Computed values

Formula & System & Functional & Remark & Transition-state energy (relative to the separated reactants) [eV] & Reverse barrier (from the adsorbed products) [eV] \\
\hline
α-quartz SiO2(0001) with 9.7 geminal silanols per nm² & etch step (*O)2SiCl2 + HCl(g) + H2O(g) → (*O)SiCl3 + *OH + H2O(g) (HCl breaking the Si-O back bond, with H2O as the proton's relay), 1.44 nm² cell & HSE06-D3(BJ)//r²SCAN+rVV10 & r2SCAN+rVV10 missed its lab check on barriers; a lower path may exist & 1.23 & 1.21 \\